Crystal, Symmetry, Functional, Result
Ba3Ti2O7, Fmm2, r²SCAN, max. phonon frequency 754 1/cm; highest LO phonon frequency at Γ 657 1/cm; average phonon frequency ⟨ω⟩ 296 1/cm; T_D derived from the average phonon frequency 568 K; widest gap in the phonon density of states 11 1/cm; zero-point energy (ZPE) 55.1 meV atom⁻¹
Rb2LiVS4, Fddd, r²SCAN+rVV10, max. phonon frequency 533 1/cm; average phonon frequency ⟨ω⟩ 211 1/cm; T_D derived from the average phonon frequency 406 K; widest gap in the phonon density of states 73 1/cm; zero-point energy (ZPE) 39.3 meV atom⁻¹; gravimetric heat capacity at constant volume (298 K) 0.496 J/g·K
Na2Gd2MgSi4O12F2, P21/c, r²SCAN, max. phonon frequency 1092 1/cm; highest LO phonon frequency at Γ 1092 1/cm; average phonon frequency ⟨ω⟩ 432 1/cm; T_D derived from the average phonon frequency 828 K; widest gap in the phonon density of states 129 1/cm; zero-point energy (ZPE) 80.3 meV atom⁻¹
Ga5P3Te2S, Pmm2, r²SCAN, max. phonon frequency 392 1/cm; highest LO phonon frequency at Γ 392 1/cm; average phonon frequency ⟨ω⟩ 204 1/cm; T_D derived from the average phonon frequency 392 K; widest gap in the phonon density of states 70 1/cm; zero-point energy (ZPE) 38.0 meV atom⁻¹